DFT results

Q: What does r²SCAN+rVV10 give for BiSnNi (R-3m)?
A: The layer thickness between outermost nuclei is 6.06 Å, the layer strain when freed is -0.9 %, the layer spacing in the crystal is 8.83 Å and the shortest contact between layers is 3.72 Å.

Task: estimate the r²SCAN+rVV10 result for Zr2CBi2 (R-3m).
Answer: layer thickness between outermost nuclei 7.49 Å, layer strain when freed 0.0 %, layer spacing in the crystal 11.28 Å and shortest contact between layers 4.26 Å

Q: What does r²SCAN+rVV10 give for AsSe2 (C2)?
A: The layer thickness between outermost nuclei is 3.03 Å, the layer spacing in the crystal is 4.94 Å and the shortest contact between layers is 3.34 Å.

Task: estimate the r²SCAN+rVV10 result for Ba3N2 (P-3m1).
Answer: layer thickness between outermost nuclei 6.19 Å, layer strain when freed 0.0 %, layer spacing in the crystal 10.67 Å and shortest contact between layers 5.02 Å

Q: What does r²SCAN+rVV10 give for C16H11Cl4CsO6 (P-1)?
A: The layer thickness between outermost nuclei is 14.14 Å, the layer spacing in the crystal is 14.50 Å and the shortest contact between layers is 2.72 Å.

Task: estimate the r²SCAN+rVV10 result for RuOF2 (Immm).
Answer: layer thickness between outermost nuclei 2.55 Å, layer spacing in the crystal 4.18 Å and shortest contact between layers 2.91 Å

Q: What does r²SCAN+rVV10 give for ordered Ta0.75Nb0.25S2 (R-3m)?
A: The layer thickness between outermost nuclei is 3.04 Å, the layer strain when freed is 0.2 %, the layer spacing in the crystal is 6.09 Å and the shortest contact between layers is 3.60 Å.

Q: What does r²SCAN+rVV10 give for VKOBr4 (C2)?
A: The layer thickness between outermost nuclei is 3.44 Å, the layer spacing in the crystal is 6.04 Å and the shortest contact between layers is 3.69 Å.

Task: estimate the r²SCAN+rVV10 result for CuPSe3 (R-3).
Answer: layer thickness between outermost nuclei 3.27 Å, layer spacing in the crystal 6.59 Å and shortest contact between layers 3.89 Å

Q: What does r²SCAN+rVV10 give for NbS2Br2 (C2/m)?
A: The layer thickness between outermost nuclei is 4.06 Å, the layer spacing in the crystal is 6.49 Å and the shortest contact between layers is 3.68 Å.

Task: estimate the r²SCAN+rVV10 result for InCl3 (R-3).
Answer: layer thickness between outermost nuclei 2.89 Å, layer strain when freed 0.2 %, layer spacing in the crystal 5.92 Å and shortest contact between layers 3.68 Å

Task: estimate the r²SCAN+rVV10 result for WMgO4 (C2/c).
Answer: layer thickness between outermost nuclei 4.40 Å, layer spacing in the crystal 6.00 Å and shortest contact between layers 2.82 Å

Task: estimate the r²SCAN+rVV10 result for InSbTe3 (R3m).
Answer: layer thickness between outermost nuclei 7.10 Å, layer strain when freed -0.4 %, layer spacing in the crystal 10.14 Å and shortest contact between layers 3.93 Å

Q: What does r²SCAN+rVV10 give for ZrGeTe4 (Cmc21)?
A: The layer thickness between outermost nuclei is 7.45 Å, the layer spacing in the crystal is 8.10 Å and the shortest contact between layers is 3.69 Å.

Q: What does r²SCAN+rVV10 give for MoTeS (R3m)?
A: The layer thickness between outermost nuclei is 3.35 Å, the layer strain when freed is 0.0 %, the layer spacing in the crystal is 6.60 Å and the shortest contact between layers is 3.77 Å.

Q: What does r²SCAN+rVV10 give for SnZrSe3S (Pmn21)?
A: The layer thickness between outermost nuclei is 3.13 Å, the layer strain when freed is 0.0 %, the layer spacing in the crystal is 6.17 Å and the shortest contact between layers is 3.75 Å.